First-principles data

alpha-cristobalite SiO2 (101) surface, single silanol coverage 4.9 /nm², reaction O-WCl4* + N2H4 → O-WCl3(NHNH2)* + HCl (co-reactant's ligand exchange; following O-H* + WCl5 → O-WCl4* + HCl; the grafted W is bonded to one O and one OH of the surface), 1.63 nm² simulation cell by RPBE//r²SCAN+rVV10 (remark: r2SCAN+rVV10 missed its lab check on barriers; the saddle may be that of another motion) -> transition-state energy relative to the adsorbed state 1.32 eV, energy of the transition state above the separated reactants 0.11 eV
(2×1)-reconstructed Si(100) surface with each dimer atom capped by a single F, etch step CF3(g) → CF3 (on the site's neighbour Si), with none of the surface's bonds parted (the first reaction of CF3• near the Si-Si back bond of (*Si)2(*SiF)SiF), lateral cell size: 1.18 nm² by r²SCAN+rVV10 (remark: this method missed its lab check on barriers; another bond may react more easily; semilocal DFT tends to lower or remove radicals' barriers) -> intrinsic activation barrier (referenced to the adsorbed reactants) 0.34 eV, ΔE_TS vs. isolated reactants 0.04 eV, reverse barrier 0.31 eV, overall forward barrier (maximum energy rise between any two states in reaction order) 0.34 eV